| Compound | Space group | Case | Method | Remark | Result | lab value |
|---|---|---|---|---|---|---|
| PdNi3GeSi3 | No. 146 | - | SevenNet-0 (machine-learned potential) | - | elastic constant C44 12.93 GPa; Poisson's ratio (Hill average) 0.446; longitudinal speed of sound in a polycrystal 5.043 km/s; transverse speed of sound in a polycrystal 1.578 km/s; elastic Debye temperature 230.4 K | - |
| In3AlGaP2As3 | No. 6 | - | GLLB-SC | - | calculated smallest direct gap 0.871 eV | - |
| Sc6As4SeS | No. 5 | - | WC | doubtful: it includes the strain energy of another functional's geometry | formation energy -1.7 eV per atom | - |
| YCoF6 | R-3 | - | DFT (r2SCAN) | - | density 3.794 g/cm³; mean distance to the nearest neighbour 1.942 Å; lattice constant a 5.268 Å; lattice constant c 14.30 Å; mean distance from the Y site to its 6 nearest neighbours 2.180 Å | - |
| Si3GeC2 | No. 36 | - | SCAN+rVV10 | - | hole mass (harmonic mean over directions) 0.554 m_e | - |
| TiSnZrS3Se3 | No. 146 | - | SevenNet-l3i5+D3(BJ) (machine-learned potential) | - | shear modulus (Hill average) 20.19 GPa; Young's modulus (Hill average) 51.30 GPa; elastic constant C11 100.7 GPa; elastic constant C12 35.08 GPa; elastic constant C13 16.47 GPa; elastic constant C33 39.70 GPa | - |
| Nb2VN3 | No. 155 | +2.4% strain along [1-100], no Poisson relaxation | DFT (r2SCAN) | - | mean distance to the nearest neighbour 2.174 Å; shortest distance from V to its first shell of neighbours 2.175 Å; longest distance from V to its first shell of neighbours 2.204 Å | - |
| Hf4O4TeS3 | No. 107 | I4mm-ordered, unlike-pair fraction 43% | SevenNet-0+D3(BJ) (machine-learned potential) | - | volume 16 Å³ per atom | - |
| Ru2NiAl3 | No. 123 | - | MACE-MPA-0 (machine-learned potential) | - | volume 13 Å³ per atom | - |
| Ru2PtPdNi4 | No. 25 | -2% equibiaxial strain in (010) | DFT-PBEsol | - | calculated band gap 0.0 eV | - |
| USi2 | Cmmm | - | DFT (r2SCAN) | doubtful: it includes the strain energy of another functional's geometry | formation energy -0.2 eV per atom | USi2 (phase not stated): formation enthalpy = -31.2 kcal/mol (298 K) |
| Fe4PdPtB4 | No. 83 | ferromagnetic | DFT (r2SCAN) | - | density of states within about 0.4 eV of the Fermi level 0.569 states/eV per atom; spin polarisation near the Fermi level -43.95 %; largest spin moment on one atom 2.641 μB | - |
| Hf3MnPd12 | No. 123 | +4.5% [001]/[110] shear strain | hybrid DFT (HSE06) | - | density of states within about 0.4 eV of the Fermi level 0.188 states/eV per atom; spin polarisation near the Fermi level 1.58 %; energy relative to the unstrained cell 10.17 meV/atom; shear stress 4.592 GPa | - |
| Bi2CN2O2 | P-3m1 | - | WC | - | volume 15 Å³ per atom | - |
| BaLi4Sb2 | No. 166 | - | SCAN+rVV10 | - | hole mass (harmonic mean over directions) 0.353 m_e | - |
| CaCoNi2Ga4 | No. 166 | +0.75% equibiaxial strain in (10-10) | DFT-PBEsol | - | density of states within about 0.2 eV of the Fermi level 0.539 states/eV per atom; energy relative to the unstrained cell 0.519 meV/atom; mean in-plane stress, positive in tension 0.958 GPa | - |
| SiMnSe4 | C2/m | -0.5% biaxial strain in the (100) plane | optB86b-vdW | - | net magnetic moment 0.5 μB per atom | - |
| Na4Si3Ge | No. 25 | +1% equibiaxial strain in (010) | DFT (LDA) | - | density of states within about 0.2 eV of the Fermi level 0.271 states/eV per atom | - |
| KGdTe2 | No. 166 | uniaxial strain ∥ [1-100]: +1.5% | optB86b-vdW+U | - | largest spin moment on one atom 6.880 μB | - |
| Rh3Co4Pt | No. 25 | - | mBEEF | doubtful: it includes the strain energy of another functional's geometry | formation energy 0.0 eV per atom | - |
| ZnHf4In5 | No. 123 | - | DFT (r2SCAN) | - | volume 21 Å³ per atom | - |
| LiZrPd2 | No. 194 | - | DFT (LDA) | - | density of states within about 0.2 eV of the Fermi level 0.484 states/eV per atom | - |
| 4Hb-TaS2 | - | +1% equibiaxial strain in (0001) | r²SCAN+D3(BJ) | - | strain normal to the (0001) plane -0.394 % | - |
| CSe2 | No. 60 | - | DD-PBE0 | - | calculated smallest direct gap 4.225 eV | - |